* tetragonal Ti₅SiN₈ (space group I-4), neutral nitrogen self-interstitial, 28-atom cell: revTPSS (remark: doubtful) calculated max. energy gap near EF 0.391 eV
* rock salt manganous oxide(110) surface, 9.4 Å film: LDA (remark: not the ground state) magnetic moment 2.21 μ_B/atom
* rock-salt PbTe (space group Fm-3m): PBEsol calculated smallest direct gap 0.476 eV; vs measured: smallest direct gap = 0.32 eV (rocksalt, 300 K)
* elemental silicon: HSE06 calculated band gap 1.29 eV; vs measured: band gap = 1.1 eV (crystalline)